{"formula": "Ca3Ga4Si2 (calcium gallium silicide)", "sg": "C2/m", "xc": "DFT (r2SCAN)", "unscreened Drude plasma energy [eV]": 2.85, "unscreened plasma energy (minimum over polarisation directions) [eV]": 2.31, "lowest plasmon energy ħω_pl [eV]": 13.39, "αs (opaque sample) [%]": 48, "visible transmittance T_vis at a film thickness of 10 nm [%]": 25, "width of the photon-energy range with hyperbolic dispersion [eV]": 0.00}
{"formula": "Hf3Ni4P4 (hafnium nickel phosphide)", "sg": "Immm", "xc": "DFT (r2SCAN)", "nearest-neighbour Ni–P distance [Å]": 2.25, "nearest-neighbour Hf–P distance [Å]": 2.62}
{"formula": "KMnSn2Cl8 (potassium manganese tin chloride)", "sg": "P-1", "xc": "r²SCAN+U+rVV10 shifted to the HSE06 gap", "refractive index extrapolated to infinite wavelength": 2.07, "ε_inf": 4.30, "n at 589 nm": 2.02, "birefringence Δn at long wavelengths": 0.255, "birefringence (λ = 589 nm)": 0.435, "photon energy at which the direct absorption coefficient reaches 1 μm⁻¹ [eV]": 1.65}
{"formula": "NaBiB2O5", "sg": "C2", "xc": "r²SCAN shifted to the HSE06 gap + SOC", "real part of the refractive index for E ∥ b at 589 nm": 1.77, "RI at 589 nm (39° from the c axis)": 1.82, "refractive index n at 38° from [100] (λ = 589 nm)": 1.91}
{"formula": "Ce2NiIr", "sg": "P21/m", "xc": "DFT (r2SCAN)", "resistivity–mean free path product along the worst axis [×10⁻¹⁶ Ω m²]": 17.1, "spin polarization P of the electric current [%]": -33}
{"formula": "SrBi2ZrO6 (strontium bismuth zirconium oxide)", "sg": "R3", "xc": "r²SCAN shifted to the HSE06 gap", "photon energy at which the direct absorption coefficient reaches 1 μm⁻¹ [eV]": 4.28, "theoretical offset of the absorption onset above the band gap [eV]": 0.07, "photon energy at which the direct absorption coefficient reaches 10 μm⁻¹ [eV]": 4.33, "optical absorption coefficient for vertical transitions at a wavelength of 589 nm [per μm]": 0.00, "photovoltaic efficiency limit of a 0.5 μm film from direct optical transitions [%]": 0.0}
{"formula": "KLiMn2Si4O12", "sg": "C2/m", "xc": "r²SCAN+U", "largest magnetic moment from the spin density integrated over an atomic sphere [Bohr magnetons]": 3.26}
{"formula": "Ag2CuRhO4 (silver copper rhodium oxide)", "sg": "P2/m", "xc": "r²SCAN+U", "Ag 4d PDOS at EF (states/eV/Ag atom)": 0.066, "Cu 3d PDOS at EF (states/eV/Cu atom)": 0.10, "Rh 4d PDOS at EF (states/eV/Rh atom)": 1.28, "O 2p PDOS at EF (states/eV/O atom)": 0.29}
{"formula": "Zr3CoSi2", "sg": "Pnma", "xc": "DFT (r2SCAN)", "EFG tensor eigenvalue Vzz for Co [×10²¹ V/m²]": 4.77, "EFG asymmetry (Co)": 0.64, "absolute value of the nuclear quadrupole coupling constant of cobalt [MHz]": 48.5, "highest nuclear quadrupole resonance frequency of cobalt [MHz]": 9.94}
{"formula": "PmHoO2Te", "sg": "P2_1/m", "xc": "DFT (r2SCAN)", "5s orbital population per Te atom (occupied states)": 1.7, "barycentre of the filled part of the Te 5s band referenced to the valence band edge Ev [eV]": -10.34, "5p orbital population per Te atom (occupied states)": 4.8, "barycentre of the filled part of the Te 5p band referenced to the valence band edge Ev [eV]": -1.79}
{"formula": "SmCoH6 (samarium cobalt hydride)", "sg": "R-3m", "xc": "DFT (r2SCAN)", "volume per atom [A^3/atom]": 8}
{"formula": "Ba2LuInS5 (barium lutetium indium sulfide)", "sg": "Cmc2_1", "xc": "r²SCAN+rVV10", "absolute value of the nuclear quadrupole coupling constant of indium [MHz]": 220, "highest nuclear quadrupole resonance frequency of indium [MHz]": 34.9}
{"formula": "YNi2B2C", "sg": "I4/mmm", "xc": "DFT (r2SCAN)", "2p orbital population per C atom (occupied states)": 3.3, "occupied C 2p band centre relative to EF [eV]": -5.04}
{"formula": "YSeF", "sg": "P-6m2", "xc": "r²SCAN shifted to the HSE06 gap", "theoretical offset of the absorption onset above the band gap [eV]": 0.04, "photon energy at which the direct absorption coefficient reaches 10 μm⁻¹ [eV]": 3.94, "optical absorption coefficient for vertical transitions at a wavelength of 589 nm [per μm]": 0.00, "photovoltaic efficiency limit of a 0.5 μm film from direct optical transitions [%]": 14.7}
{"formula": "Pb2(Se2)(SeH)2", "sg": "P1", "xc": "r²SCAN+rVV10", "effective electron mass m*e (∥ [1−10]) [m0]": 0.26, "electron effective mass at 20° from c* [m0]": 0.39, "electron effective mass me* at 26° to [110] [m0]": 0.83}
{"formula": "SrNpIrO6 (strontium neptunium iridium oxide)", "sg": "P-31c", "xc": "DFT (r2SCAN)", "net magnetization [μB/atom]": 0.0}
{"formula": "intermetallic NbAu8", "sg": "I4/mmm", "xc": "DFT (r2SCAN)", "average Nb Bader charge [e]": 1.29, "average Au Bader charge [e]": -0.16}
{"formula": "SrUSn2S6 (strontium uranium tin sulfide)", "sg": "R3", "xc": "r²SCAN+rVV10", "me* (∥ ab) [m0]": 38}
{"formula": "Na2BaThTe4", "sg": "P2/m", "xc": "r²SCAN+rVV10", "electron m* (∥ b) [m0]": 0.45, "effective electron mass m*e (∥ [101]) [m0]": 0.57, "electron effective mass me* at 3° to [10−1] [m0]": 3.1}
{"formula": "Ca3Pt3Ge", "sg": "C2/m", "xc": "DFT (r2SCAN)", "D(EF) with spin-orbit interaction [per eV per atom]": 0.42}
{"formula": "AmCl3·6H2O", "sg": "P2/c", "xc": "r²SCAN+rVV10", "volume per atom [A^3/atom]": 11}
{"formula": "MnPdPt4As (manganese palladium platinum arsenide)", "sg": "P4/mmm", "xc": "DFT (r2SCAN)", "density of states at the Fermi energy [per eV per atom]": 0.32}
{"formula": "Ba4Sb6O19", "sg": "I23", "xc": "hybrid DFT (HSE06)", "theoretical band gap [eV]": 2.8}
{"formula": "TaWS4 (tantalum tungsten sulfide)", "sg": "Amm2", "xc": "r²SCAN+rVV10", "visible transmittance T_vis at a film thickness of 10 nm [%]": 65, "width of the photon-energy range with hyperbolic dispersion [eV]": 0.39, "interband ε2 averaged over 800–2500 nm": 6.3}